formula & system & theory & energy relative to the unstrained cell [meV/atom] & shear stress [GPa] \\
\hline
wurtzite boron nitride & strained +1.12% in shear between [1-100] and [11-20] & MACE-MPA-0+D3(BJ) (machine-learned potential) & 0.786 & 3.914 \\